## fifth transition state in the aqueous cleavage of the Si-N bond of Si(NH2)2(OH)-N(SiH3)2 (a cluster model of silicon nitride) by F⁻ with NH4⁺, 3 further explicit waters, etchant at 1 mol/L, its parts already together, associative path; at this point: Si-N breaks
ωB97M-V/SMD//B3LYP-D4 results
WBI(Si–N_leaving): 0.18
IAO partial charge of the central Si: 1.82 e
IAO charge q(N) of the leaving atom: -1.15 e

## intermediate in the aqueous cleavage of the Si-N bond of Si(OH)2F-NHSiH3 (a cluster model of silicon nitride) by H3PO4 with H3O⁺, 3 further explicit waters, etchant at 1 mol/L, its parts already together, associative path; at this point: adduct
ωB97M-V/SMD//B3LYP-D4 results
WBI(Si–N_leaving): 0.53
IAO partial charge of the central Si: 1.92 e
IAO charge q(N) of the leaving atom: -0.95 e

## the third intermediate in the aqueous cleavage of the Si-N bond of SiF3-N(SiH3)2 (a cluster model of silicon nitride) by HF, 4 further explicit waters, etchant at 1 mol/L, associative path; at this point: adduct
ωB97M-V/SMD//B3LYP-D4 results
WBI(Si–N_leaving): 0.41
IAO partial charge of the central Si: 1.97 e
IAO charge q(N) of the leaving atom: -1.09 e
WBI(Si–O, new bond): 0.44

## fifth transition state in the aqueous cleavage of the Si-N bond of Si(OSiH3)(NH2)2-NHSiH3 (a cluster model of silicon oxynitride) by water (helped by NH3), 3 further explicit waters, etchant at 1 mol/L, associative path; at this point: H transfer
ωB97M-V/SMD//B3LYP-D4 results
WBI(Si–N_leaving): 0.44
IAO partial charge of the central Si: 1.76 e
IAO charge q(N) of the leaving atom: -0.96 e

## first transition state for NH3-assisted hydrolysis of the Si–N bond in the silicon nitride cluster model Si(NHSiH3)2(NH2)-NHSiH3 in aqueous solution, 3 further explicit waters, etchant at 1 mol/L, associative path; at this point: Si-O forms and H transfer
ωB97M-V/SMD//B3LYP-D4 results
WBI(Si–N_leaving): 0.74
IAO partial charge of the central Si: 1.68 e
IAO charge q(N) of the leaving atom: -1.17 e
WBI of the forming Si–O bond: 0.41

## fifth intermediate in the aqueous cleavage of the Si-N bond of Si(NH2)2(OH)-NHSiH3 (a cluster model of silicon nitride) by HF with acetic acid, 3 further explicit waters, etchant at 1 mol/L, its parts already together, associative path; at this point: adduct
ωB97M-V/SMD//B3LYP-D4 results
WBI(Si–N_leaving): 0.43
IAO partial charge of the central Si: 1.81 e
IAO charge q(N) of the leaving atom: -0.94 e
WBI(Si–F, new bond): 0.48

## the third transition state in the aqueous cleavage of the Si-N bond of SiF3-NHBH2 (a cluster model of SiBN) by HF2⁻, 3 further explicit waters, etchant at 1 mol/L, associative path; at this point: Si-O forms and Si-N breaks
ωB97M-V/SMD//B3LYP-D4 results
WBI(Si–N_leaving): 0.20
IAO partial charge of the central Si: 2.13 e
IAO charge q(N) of the leaving atom: -0.82 e

## third transition state in the aqueous cleavage of the Si-N bond of SiCl(OH)2-NHSiH3 (a cluster model of nitride with leftover Cl) by H2F3⁻, 3 further explicit waters, etchant at 1 mol/L, associative path; at this point: Si-N breaks
ωB97M-V/SMD//B3LYP-D4 results
WBI(Si–N_leaving): 0.20
IAO partial charge of the central Si: 1.79 e
IAO charge q(N) of the leaving atom: -0.98 e

## fifth transition state in the aqueous cleavage of the Si-N bond of Si(NH2)2(OH)-N(SiH3)2 (a cluster model of silicon nitride) by two HF, 3 further explicit waters, etchant at 1 mol/L, its parts already together, associative path; at this point: H transfer
ωB97M-V/SMD//B3LYP-D4 results
WBI(Si–N_leaving): 0.41
IAO partial charge of the central Si: 1.84 e
IAO charge q(N) of the leaving atom: -1.08 e

## Si(CH3)(NH2)2-NHSiH3 + H2O + NH3 in water, first intermediate of Si-N bond hydrolysis (cluster model of SiCN), 3 further explicit waters, etchant at 1 mol/L, associative path; at this point: adduct
ωB97M-V/SMD//B3LYP-D4 results
WBI(Si–N_leaving): 0.73
IAO partial charge of the central Si: 1.64 e
IAO charge q(N) of the leaving atom: -1.17 e
WBI(Si–O, new bond): 0.44

## TS1 of aqueous Si-N scission by H2PO4⁻ (silicon nitride modeled as the cluster Si(NH2)2(OH)-NH2), 3 further explicit waters, etchant at 1 mol/L, associative path; at this point: Si-O forms
ωB97M-V/SMD//B3LYP-D4 results
WBI(Si–N_leaving): 0.51
IAO partial charge of the central Si: 1.80 e
IAO charge q(N) of the leaving atom: -0.77 e
WBI of the forming Si–O bond: 0.12

## the second intermediate in the aqueous cleavage of the Si-N bond of SiF3-NHSiH3 (a cluster model of silicon nitride) by H3PO4, 6 further explicit waters, etchant at 1 mol/L, associative path; at this point: adduct
ωB97M-V/SMD//B3LYP-D4 results
WBI(Si–N_leaving): 0.47
IAO partial charge of the central Si: 2.02 e
IAO charge q(N) of the leaving atom: -0.94 e
WBI(Si–O, new bond): 0.67

## second transition state in the aqueous cleavage of the Si-N bond of Si(SiH3)(NH2)2-NHSiH3 (a cluster model of silicon-rich nitride) by HF with H3O⁺, 3 further explicit waters, etchant at 1 mol/L, its parts already together, associative path; at this point: 2 H transfers
ωB97M-V/SMD//B3LYP-D4 results
WBI(Si–N_leaving): 0.84
IAO partial charge of the central Si: 1.35 e
IAO charge q(N) of the leaving atom: -1.16 e

## second transition state in the aqueous cleavage of the Si-N bond of Si(NH2)(OH)2-NHSiH3 (a silicon nitride cluster model) by HF2⁻ with NH4⁺, 3 further explicit waters, etchant at 1 mol/L, its parts already together, associative path; at this point: H transfer
ωB97M-V/SMD//B3LYP-D4 results
WBI(Si–N_leaving): 0.54
IAO partial charge of the central Si: 1.87 e
IAO charge q(N) of the leaving atom: -1.04 e

## TS1 of aqueous Si-N scission by H2F3⁻ (silicon nitride modeled as the cluster Si(NH2)(OH)2-NHSiH3), 3 further explicit waters, etchant at 1 mol/L, associative path; at this point: Si-F forms
ωB97M-V/SMD//B3LYP-D4 results
WBI(Si–N_leaving): 0.82
IAO partial charge of the central Si: 1.86 e
IAO charge q(N) of the leaving atom: -1.18 e
WBI of the forming Si–F bond: 0.15

## second transition-state structure of F⁻-induced Si-N bond rupture in aqueous Si(NH2)3-NH2 (Si₃N₄ cluster), 1 further explicit water, etchant at 1 mol/L, associative path; at this point: H transfer
ωB97M-V/SMD//B3LYP-D4 results
WBI(Si–N_leaving): 0.50
IAO partial charge of the central Si: 1.74 e
IAO charge q(N) of the leaving atom: -0.89 e

## the fourth transition state in the aqueous cleavage of the Si-N bond of SiF3-NHSi(NH2)3 (a cluster model of silicon nitride) by water, 3 further explicit waters, in pure water, associative path; at this point: Si-N breaks and H transfer
ωB97M-V/SMD//B3LYP-D4 results
WBI(Si–N_leaving): 0.37
IAO partial charge of the central Si: 1.98 e
IAO charge q(N) of the leaving atom: -0.97 e

## fifth transition state in the aqueous cleavage of the Si-N bond of Si(OSiH3)(NH2)2-NHSiH3 (a cluster model of silicon oxynitride) by HF2⁻ with NH4⁺, 3 further explicit waters, etchant at 1 mol/L, its parts already together, associative path; at this point: Si-N breaks
ωB97M-V/SMD//B3LYP-D4 results
WBI(Si–N_leaving): 0.10
IAO partial charge of the central Si: 1.88 e
IAO charge q(N) of the leaving atom: -0.99 e

## second intermediate in the aqueous cleavage of the Si-N bond of Si(NH2)2-NH in the ring Si(NH2)2NH(SiH2NH)3 (a cluster model of silicon nitride) by water (helped by H3PO4), 3 further explicit waters, etchant at 1 mol/L, associative path; at this point: adduct
ωB97M-V/SMD//B3LYP-D4 results
WBI(Si–N_leaving): 0.73
IAO partial charge of the central Si: 1.74 e
IAO charge q(N) of the leaving atom: -1.17 e
WBI(Si–O, new bond): 0.66

## fourth transition state in the aqueous cleavage of the Si-N bond of SiF3-N(SiH3)2 (a cluster model of silicon nitride) by F⁻, 6 further explicit waters, etchant at 1 mol/L, associative path; at this point: Si-N breaks
ωB97M-V/SMD//B3LYP-D4 results
WBI(Si–N_leaving): 0.11
IAO partial charge of the central Si: 2.00 e
IAO charge q(N) of the leaving atom: -1.16 e

## second intermediate in the aqueous cleavage of the Si-N bond of Si(OSiH3)2(NH2)-NHSiH3 (a cluster model of silicon oxynitride) by two HF, 3 further explicit waters, etchant at 1 mol/L, its parts already together, associative path; at this point: adduct
ωB97M-V/SMD//B3LYP-D4 results
WBI(Si–N_leaving): 0.56
IAO partial charge of the central Si: 1.87 e
IAO charge q(N) of the leaving atom: -0.98 e
WBI(Si–F, new bond): 0.48

## first saddle point along the reaction coordinate for Si–N cleavage by OH⁻ in water (SiCN modeled as a SiF3-NHSi(CH3)3 cluster), 3 further explicit waters, etchant at 1 mol/L, associative path; at this point: Si-O forms and H transfer
ωB97M-V/SMD//B3LYP-D4 results
WBI(Si–N_leaving): 0.90
IAO partial charge of the central Si: 2.02 e
IAO charge q(N) of the leaving atom: -1.21 e
WBI of the forming Si–O bond: 0.11

## TS2 for aqueous Si–N hydrolysis of Si(OH)3-N(CH3)SiH3 (SiCN cluster model) by H2O, 3 further explicit waters, in pure water, associative path; at this point: Si-N breaks and 3 H transfers
ωB97M-V/SMD//B3LYP-D4 results
WBI(Si–N_leaving): 0.21
IAO partial charge of the central Si: 1.85 e
IAO charge q(N) of the leaving atom: -0.82 e

## fifth transition state in the aqueous cleavage of the Si-N bond of SiF3-NHSi(OH)3 (a cluster model of silicon nitride) by H3PO4, 3 further explicit waters, etchant at 1 mol/L, associative path; at this point: Si-N breaks
ωB97M-V/SMD//B3LYP-D4 results
WBI(Si–N_leaving): 0.05
IAO partial charge of the central Si: 2.01 e
IAO charge q(N) of the leaving atom: -1.05 e